r2SCAN gives tetragonal titanium silicide Ti3Si2 (space group P4/mbm) a formation energy of -0.80 eV per atom.